Within ωB97X-D3(BJ), the reactant complex of the gas-phase reaction Si(CH3)2(N(CH3)2)2 + C6H5OH → Si(CH3)2(OC6H5)(N(CH3)2) + HN(CH3)2 (singlet; second reactant: a molecular model of a phenolic hydroxyl; surface modeled: an oxidised carbon mask, or a resist) is found to have an entropy at 298 K and 1 bar relative to the separated reactants of -173.6 J/(mol K) and a total Hirshfeld charge on the first reactant's atoms of 0.10 e.
the reactant complex of the gas-phase ligand exchange RhCp(CO)2 + AlCl3 → RhCl(CO)2 + AlCpCl2 (singlet state) was studied in ωB97X-D3(BJ), where its entropy at 298 K and 1 bar relative to the separated reactants equals -189.6 J/(mol K), its Rh-Al distance (additional bond between the two reactants) equals 2.52 Å, its Rh-Al Mayer bond order (additional bond between the two reactants) equals 0.40 and its total Hirshfeld charge on the first reactant's atoms equals 0.48 e.
the reactant complex of the gas-phase reaction CH3CH2OH + Si(OCH3)(OSiH3)3 → CH3OH + Si(OSiH3)3(OCH2CH3) (singlet; second reactant: a molecular model of a methoxy group; surface modeled: silica) was studied in ωB97X-D3(BJ), where its entropy at 298 K and 1 bar relative to the separated reactants equals -189.7 J/(mol K) and its total Hirshfeld charge on the first reactant's atoms equals 0.08 e.
the reactant complex of the gas-phase silylation Cu(iPr-amd) + SiH4 → Cu(SiH3) + HiPr-amd (singlet; HiPr-amd: N,N'-diisopropylacetamidine, iPr-amd: N,N'-diisopropylacetamidinate) was studied in ωB97X-D3(BJ), where its entropy at 298 K and 1 bar relative to the separated reactants equals -140.3 J/(mol K), its Cu-H distance (additional bond between the two reactants) equals 1.55 Å, its Cu-H Mayer bond order (additional bond between the two reactants) equals 0.43 and its total Hirshfeld charge on the first reactant's atoms equals 0.05 e.
the reactant complex of the gas-phase reaction Al(CH3CH(CH3)O)(CH3)2 + Si(NH2)(OSiH3)3 → Al(NHSi(OSiH3)3)(CH3)2 + CH3CH(CH3)OH (singlet; second reactant: a molecular model of an amino group on oxide; surface modeled: silicon oxynitride) was studied in ωB97X-D3(BJ), where its entropy at 298 K and 1 bar relative to the separated reactants equals -259.2 J/(mol K) and its total Hirshfeld charge on the first reactant's atoms equals -0.20 e.
Within ωB97X-D3(BJ), the reactant complex of the gas-phase reaction Hf(CH3O)(MeCp)2(CH3) + B(OH)(OSiH3)2 → Hf(OB(OSiH3)2)(MeCp)2(CH3) + CH3OH (singlet; second reactant: a molecular model of boron's hydroxyl; surface modeled: silica) is found to have an entropy at 298 K and 1 bar relative to the separated reactants of -196.2 J/(mol K) and a total Hirshfeld charge on the first reactant's atoms of 0.12 e.
the reactant complex of the gas-phase abstraction Ru(PhEt)(chd) + OH → Ru(cyclo[C(CH2CH2)CHCHCHCHCH])(chd) + H2O (doublet; PhEt: ethylbenzene, chd: 1,3-cyclohexadiene) was studied in ωB97X-D3(BJ), where its entropy at 298 K and 1 bar relative to the separated reactants equals -116.5 J/(mol K), its Ru-O distance (additional bond between the two reactants) equals 1.95 Å, its Ru-O Mayer bond order (additional bond between the two reactants) equals 0.83, its total Hirshfeld charge on the first reactant's atoms equals 0.31 e and its net spin population on the first reactant's atoms equals 0.96.
the reactant complex of the gas-phase reaction Ti(N(CH3)2)4 + C6H5OH → Ti(OC6H5)(N(CH3)2)3 + HN(CH3)2 (singlet; second reactant: a molecular model of a phenolic hydroxyl; surface modeled: an oxidised carbon mask, or a resist) was studied in ωB97X-D3(BJ), where its entropy at 298 K and 1 bar relative to the separated reactants equals -181.3 J/(mol K) and its total Hirshfeld charge on the first reactant's atoms equals 0.10 e.